Simulation summary

We ran r²SCAN on monoclinic Co₃Ir₂ [C2/m, no. 12] and found that its largest atomic magnetic moment is 2.09 μ_B, its μ_0M_s is 1.31 T, its magnitude of the spin polarisation of the Fermi-level density of states is 49 % and its energetic preference for ferromagnetism over the lowest-lying alternative ordering is 27 meV per magnetic atom.
When kesterite Cu₂ZnSnSe₄ is calculated with r²SCAN, the D_calc is 5.63 g/cc, the decomposition energy ΔEd (compound minus competing phases) is 6 meV per atom and the cohesive energy is 3.30 eV/atom. As measured, it has a density of 5.67 g/cm³.
When rhombohedral Hg₅SeS₄ [R3m, no. 160] is calculated with r2SCAN+rVV10, the cell volume per atom is 26.3 Å3/atom.
We ran r²SCAN on a (100) slab of orthorhombic Mg₂ZnSeS₂ [Cmc2₁, no. 36] and found that its surface formation energy is 0.49 J m⁻².
When RbC4N5 [P21/c] is calculated with HSE06, the computed minimum direct band gap is 4.99 eV and the computed band gap including spin-orbit coupling is 4.99 eV.
When rhombohedral Zn₃Al₂Se₆ [R3, no. 146] is calculated with r2SCAN+rVV10, the elastic shear modulus is 26 GPa and the Young's modulus E is 67 GPa.
When a (0001) slab of mu-W₆Fe₇ is calculated with RPBE, the RPBE-calculated hydrogen adsorption energy ΔE_H* is -0.774 eV.
We ran r²SCAN on tetragonal HfNbC [P4/nmm, no. 129] and found that its D_calc is 10.55 g/cc, its decomposition energy ΔEd (compound minus competing phases) is 110 meV per atom, its cohesive energy is 7.43 eV/atom and its density of states at the Fermi level is 0.81 per eV per atom.
We ran r²SCAN on triclinic Ni₅Pt₆ [P1, no. 1] and found that its bulk elastic modulus is 219 GPa.
We ran r²SCAN on a (101) slab of tetragonal Co₁₄Au [P4₂/mnm, no. 136] and found that its surface formation energy is 1.95 J m⁻².
We ran r²SCAN on the (110) surface of Ca15MgGe16N32 [I-4] and found that its surface formation energy is 1.45 J m⁻².
We ran r²SCAN on the (201) surface of Hf2ReB2 [P4/mbm] and found that its electron work function is 4.29 eV.
When rhombohedral ErLu₂Fe₉ [R3̄m, no. 166] is calculated with r²SCAN, the E_form is -0.05 eV/atom.
We ran r²SCAN on tetragonal Cs₃Ta(O₂)₄ [I4̄2m, no. 121] and found that its E_form is -1.57 eV/atom.
We ran r2SCAN+rVV10 on W5Si3 [I4/mcm] and found that its E_form is -0.17 eV/atom. Experimentally, it has a formation enthalpy of -135.2 kJ/mol (tetragonal).
We ran r²SCAN on a (010) slab of orthorhombic Nb₃Be₃Ga₂ [Cmcm, no. 63] (remark: on (010), with the saddle 0.74 eV below the gas) and found that its r²SCAN barrier height Eb for dissociative chemisorption of gaseous H₂O is 0.00 eV.
We ran DD-r2SCANH with spin-orbit coupling on tetragonal BeZnSn₂As₄ [I4̄, no. 82] and found that its DD-r2SCANH minimum direct gap minus fundamental gap is 0.00 eV.
When a (110) slab of monoclinic Ag₈Hg₄FeGe₃O₁₆ [C2, no. 5] is calculated with r²SCAN (remark: perhaps lowered by a distortion), the surface formation energy is 0.50 J m⁻².
When Mg14CdSn [P-6m2] is calculated with r²SCAN, the elastic shear modulus is 19 GPa and the Young's modulus E is 50 GPa.
When a (110) slab of zinc-blende GaP (sites: 1) is calculated with RPA, on RPBE's structures, the RPA adsorption energy of CO is -0.23 eV.
We ran DD-RSH-CAM with spin-orbit coupling on BaSi4O9 [P321] and found that its computed difference between the lowest direct and fundamental band gaps (E_dir − Eg) in DD-RSH-CAM is 0.00 eV.
We ran r²SCAN on tetragonal Na₂CuTaSe₄ [P4̄2m, no. 111] and found that its r2SCAN electronic dielectric constant is 3.23.
We ran r2SCAN+rVV10, against HSE06's band edges on Mn at an interstitial site (Mnᵢ) in monoclinic Cu₂ZnGeTe₃S [Cm, no. 8] and found that its donor energy level below the bottom of the conduction band is 0.11 eV and its deepest defect transition level, from the nearer of the VBM and CBM is 0.11 eV.
When Lu2PdO4 [Cmce] is calculated with HSE06, the computed minimum direct band gap is 2.11 eV.